With r2SCAN+U, we obtain for Ba$_{2}$VF$_{8}$ [C2/m] a magnitude of the V quadrupole coupling constant of 15.3 MHz and a frequency of the uppermost V NQR line of 3.24 MHz. Calculations on Sr$_{2}$ThS$_{4}$ [Pbam] with r2SCAN+rVV10 yield a magnitude of the Th quadrupole coupling constant of 1746 MHz and a frequency of the uppermost Th NQR line of 493 MHz. With DFT-r2SCAN, we obtain for SrCuP [P6$_{3}$/mmc] a magnitude of the Cu quadrupole coupling constant of 66.6 MHz, a frequency of the uppermost Cu NQR line of 33.3 MHz, a zz component of the P electric-field-gradient tensor in its principal axis system of -1.51 ×10²¹ V/m² and a (V$_{xx}$ − V$_{yy}$)/V$_{zz}$ at the P site of 0.00. With DFT-r2SCAN, we obtain for Mo$_{2}$MnSnN [P4/mmm] a magnitude of the Mn quadrupole coupling constant of 51.2 MHz, a frequency of the uppermost Mn NQR line of 15.4 MHz, a zz component of the Sn electric-field-gradient tensor in its principal axis system of -5.48 ×10²¹ V/m², a (V$_{xx}$ − V$_{yy}$)/V$_{zz}$ at the Sn site of 0.00, a zz component of the N electric-field-gradient tensor in its principal axis system of 1.18 ×10²¹ V/m² and a (V$_{xx}$ − V$_{yy}$)/V$_{zz}$ at the N site of 0.00.